First-principles data

We ran HISS on a neutral C vacancy (V_C) (next to 3 Nb and 3 Ta) in Ta₅Nb₃C₄ (Cm) (36-atom simulation cell) and found that its density of states within about 0.4 eV of the Fermi level is 0.261 states/eV per atom.
When Hf2TiPt9 (P4/mmm) is calculated with HSE, the density of states within about 0.4 eV of the Fermi level is 0.206 states/eV per atom.
We ran r2SCAN+D3(BJ)-ATM on substitutional B on the O site (B_O) in Zr₆NO (P3̄1c) (substituted fraction x = 1/4) and found that its substitution energy is 5.62 eV.
When Mo₂CrWMn₂Al₂ (P4̄m2) is calculated with GGA-PBEsol, the volume is 13.5 Å³ per atom.
We ran r2SCAN+D3(BJ) on VPd₅Au₂ (I4/mmm) (remark: doubtful: a missing or small moment may come from starting with too little spin, or none) and found that its density of states within about 0.4 eV of the Fermi level is 0.789 states/eV per atom.
We ran rMS-RPBEl on Ta₄OsRu₃ (C2) (remark: doubtful: it includes the strain energy of another functional's geometry) and found that its energy of mixing from TaRu and TaOs in the Imma structure is -4.078 meV/atom.
We ran HSE on Mg₁₁CrSi₁₂O₃₆ (Imm2) and found that its lattice constant a is 8.039 Å, its lattice constant b is 13.33 Å and its lattice constant c is 9.116 Å.
We ran HSE on a thin film exposing the (100) face of Ca₄GeS₅ (≈9-Å-thick layer with the outermost Ca substituted by Pb, indices in the ordered crystal's lattice basis) and found that its calculated smallest direct gap is 2.418 eV.